Compound, Space group, Functional, Result
WKRbO4, No. 12, DFT (r2SCAN), static permittivity 6.7
Ga3In6Ir2Ba, No. 191, DFT (r2SCAN), energy of formation -0.50 eV/atom